According to PBEsol, orthorhombic NiCoSi4 (Pmmn) has a lattice parameter a of 3.766 Å, a b lattice parameter of 5.341 Å and a c of 7.544 Å.

At the rSCAN level, orthorhombic Ga4InAlAs6 (C222) (remark: doubtful: it includes the strain energy of another functional's geometry) shows a ΔHf of -0.46 eV atom⁻¹.

According to PBE, a (100) slab of TiSi (about 10 Å thick, with Cu for the outermost Si) has an average distance from each atom to its closest neighbor of 2.444 Å, an out-of-plane distance between the outermost atoms of 8.211 Å and a nearest-neighbour separation between a substitutional atom and the host film of 2.327 Å.

At the PBEsol level, the tetragonal InRuZrMg (110) surface (P4mm) (6.9 Å film) shows a vacuum work function of 4.24 eV.

According to r2SCAN, the tetragonal AlTh2 (101) surface (I4/mcm) (13.5 Å film) has a DOS within ~0.2 eV of EF of 1.081 states/eV per atom.

Experiment gives TiN (Fm-3m) a work function of 4.7 eV. According to PBE, the rock-salt TiN (110) surface (13.5 Å film) has a vacuum work function of 3.12 eV.

According to r2SCAN, the point defect Au_Pd in fcc Pd (1 in 27) (remark: doubtful) has a DOS within ~0.4 eV of EF of 1.480 states/eV per atom.

According to PET-OMAD-S (machine-learned potential), monoclinic WNbSi4 (C2/m) (remark: without LO-TO splitting) has an ω_max(Γ) of 381 cm^-1.

According to LDA, the point defect V_Ti^0 in orthorhombic TiZrSi4 (Amm2) (30-atom cell, from the pure elements) (remark: doubtful: it includes the strain energy of another functional's geometry) has a formation enthalpy of 3.19 eV.

At the PBEsol level, the point defect V_Sb^0 in monoclinic Al2GaAsSb2 (Cm) (30-atom cell, from the pure elements) (remark: doubtful) shows a formation enthalpy of 3.01 eV.

According to LDA, a 2D sheet of monoclinic ZrHf2S6 (C2/m) (1 layer) has a VBM depth below vacuum of 6.54 eV.

At the r2SCAN level, the point defect S_P in rhombohedral Pb2PF (R-3m) (12.5% S) (remark: doubtful) shows a DOS within ~0.4 eV of EF of 0.141 states/eV per atom.

According to r2SCAN+D3(BJ), the point defect Hf_Ta^0 in trigonal TaHfSe4 (P-3m1) (24-atom cell) has an average outward displacement of the defect's nearest neighbors of 0.036 Å and a maximum change in position of a host atom of 0.038 Å.

At the PBE level, the (001) surface of LiNiO2 (I41/amd) (8.3 Å film) shows a γ_surf of 1.19 J m⁻².

At the SevenNet-0 (machine-learned potential) level, a neutral Zr vacancy in ZrTiC2 (R-3m) (28-atom cell, from the pure elements) shows a formation enthalpy of 6.97 eV.

According to PBEsol, the (100) surface of Hf4CN (Cmmm) (7.5 Å film) has a DOS within ~0.2 eV of EF of 0.794 states/eV per atom.